Q: What does rev-vdW-DF2 give for V_C^0 in HfTaC2 (space group R-3m) (28-atom cell, μ_i = μ_i(pure element)) (remark: doubtful: it includes the strain energy of another functional's geometry)?
A: The E_f is 1.21 eV.

Task: estimate the HSE06 result for the SrYZn2Ga2(11-20) surface (space group P-3m1) (d_slab = 8.9 Å).
Answer: WF 3.57 eV

Q: What does r²SCAN give for Ir_Co in Y2Ru3CoSi4 (space group P-4m2) (1 out of 4)?
A: The ΔE_sub is -1.36 eV.

Q: What does r²SCAN give for Na_Ag in chalcopyrite AgGaTe2 (1 out of 8)?
A: The cell parameter a is 6.424 Å, the c-axis length is 12.06 Å, the mean dopant–neighbour distance over the 4 closest atoms is 2.928 Å and the relative change in volume per atom is 1.334 %.

Q: What does HSE12s give for Ca2Cu4AlGe3 (space group P-4m2)?
A: The electronic density of states near the Fermi level (within about 0.4 eV) is 0.332 states/eV per atom.

Task: estimate the HSE06 result for the YHfPt4Ga2(11-20) surface (space group P-6m2) (d_slab = 10.7 Å).
Answer: electronic density of states near the Fermi level (within about 0.2 eV) 0.469 states/eV per atom

Task: estimate the r²SCAN result for SrI2 (space group Pbca).
Answer: enthalpy of formation -2.11 eV/atom
When it is measured, the formation enthalpy is -568 kJ/mol (orthorhombic).

Q: What does r2SCAN+rVV10 give for a neutral V-on-Ta antisite in TaVPt6 (space group P4/mmm) (32-atom cell, from the pure elements)?
A: The E_f is 0.55 eV.